First-principles data

Compound & Case & Theory & Remark & Result \\
\hline
α-cristobalite SiO2(101) with 4.9 single silanols per nm² & O atom (in Cl3H2HfO2Y; bonded to 2 H and Y) of the adsorbed product of the step Y-O-H* + HfCl4 → Y-O-HfCl3* + HCl (earlier: YCp3 binds at O-H and loses Cp as CpH, then H2O replaces the grafted group's Cp with OH, releasing CpH (twice)), coverage 0.61 per nm² & r²SCAN ΔSCF on r²SCAN+rVV10 geometries & not checked against measurements; one OH had gained or lost an atom beforehand, which the equation doesn't show; the product may have lower forms & core-level O 1s binding-energy shift (relative to O bonded to 2 H in gaseous H2O) -0.04 eV; initial-state part of the O 1s shift (relative to O bonded to 2 H in gaseous H2O) 1.45 eV; final-state (screening) part of the O 1s shift (relative to O bonded to 2 H in gaseous H2O) -1.49 eV \\
low-density amorphous InGaZnO$_4$ (5.53 g/cm³) with one O atom replaced by N & at an O site originally bonded to Zn at 1.82 Å, Ga at 1.90 Å, In at 2.21 Å, In at 2.49 Å & HSE06 & a learned potential made the glass; not checked against measurements, and a related check on crystals missed; a single hole may be bound too weakly; one site in one model & effective correlation energy U 0.57 eV \\
aqueous cleavage of the B-O bond of [B(OH)3-OSiH3]⁻ (a cluster model of borosilicate glass) by H3PO4 & 3 further explicit waters, etchant at 1 mol/L, dissociative path & ωB97M-V/SMD//B3LYP-D4 & this method missed its lab check & Gibbs energy of the reactant complex relative to the separated reactants (25 °C) -12.3 kJ/mol; Gibbs energy of the first transition state relative to the separated reactants (B-O breaks, 25 °C) 4.9 kJ/mol; Gibbs energy of the intermediate relative to the separated reactants (with the bond broken and nothing in its place, 25 °C) -34.8 kJ/mol; Gibbs energy of the second transition state relative to the separated reactants (B-O forms, 25 °C) 1.0 kJ/mol; Gibbs energy of the product complex relative to the separated reactants (25 °C) -6.9 kJ/mol \\
AbbA CaB-stacked parallel HfSe$_2$-on-GaSe heterobilayer & sites lettered from the bottom, anions in capitals, strained to a common lattice & HSE06 on r²SCAN+rVV10 geometries & not checked against measurements & valence band maximum relative to the vacuum above (at Γ) -6.098 eV; share of the valence band maximum on layer 1 from the bottom 0.00 %; share of the valence band maximum on layer 2 from the bottom 100 %; conduction band minimum relative to the vacuum above (at M) -4.821 eV; share of the conduction band minimum on layer 1 from the bottom 0.00 %; share of the conduction band minimum on layer 2 from the bottom 100 % \\